Computed values

Compound, Space group, Case, Theory, Surface formation energy [J m⁻²]
CaNi2Ga2, P4/nmm, "(100) surface, 4.1 Å thick film", DFT-PBEsol, 1.09